Q: What does r²SCAN give for the point defect S<sub>i</sub> in cubic AlSc [Pm-3m] (lowest-energy site, S coordinated by 2 Al and 4 Sc)?
A: The vibrational energy ħω of S in the fixed host (lowest of three modes) is 45 meV, the vibrational energy ħω of S in the fixed host (middle of three modes) is 45 meV and the vibrational energy ħω of S in the fixed host (highest of three modes) is 51 meV.

Task: estimate the r²SCAN result for the bound S–vacancy pair, with the vacancy on the Si site, in orthorhombic iridium monosilicide [Pnma] (S adjacent to 6 Ir and 2 Si).
Answer: vibrational energy ħω of S in the fixed host (lowest of three modes) 31 meV, vibrational energy ħω of S in the fixed host (middle of three modes) 38 meV and vibrational energy ħω of S in the fixed host (highest of three modes) 40 meV